Calculated properties

formula  symmetry  theory  result
NaZn₂GaTe₄  I4̄  r²SCAN with the gap of HSE06, with independent particles  largest principal refractive index in the long-wavelength limit 2.67; Wemple–DiDomenico oscillator energy 4.1 eV
β-InSe  P6₃/mmc  rev-vdW-DF2  volume per atom 30.0 Å³ per atom
BaMg₅Al₂  Immm  r2SCAN meta-GGA  Fermi velocity (RMS average) 6.63 10⁵ m/s; plasma energy along the a direction 4.29 eV; ωp (E ∥ b) 4.24 eV; unscreened plasma frequency along c 4.03 eV
Ba₂NiRuO₆  P3̄m1  r2SCAN meta-GGA  formation energy -2.01 eV atom⁻¹